Calculated properties

Q: What does HSE06 give for Ga2AlAsSb2 (P3m1, No. 156) (with the lattice vectors of Ga2AlPSb2) (remark: without LO-TO splitting)?
A: The highest phonon wavenumber at q = 0 (without LO–TO splitting) is 351 cm^-1.

Task: estimate the r2SCAN+rVV10 result for the vanadium selenide V2Se (P4/nmm, No. 129).
Answer: average DOS within approximately ±0.4 eV of the Fermi level 0.760 states/eV per atom

Q: What does MACE-MPA-0+D3(BJ) (machine-learned potential) give for AlPSiSe (P3m1, No. 156)?
A: The bulk modulus K is 48 GPa.

Q: What does PBEsol give for TaIrCoAl (R3m) (-3% biaxial strain in the (110) plane)?
A: The magnetic moment is 0.00 Bohr magnetons per atom.